Formula & Symmetry & Functional & Shear modulus [GPa] & Young's modulus (Y) [GPa] \\
\hline
Cu$_2$SiSe$_3$ & Cc & r2SCAN+rVV10 & 32 & 83 \\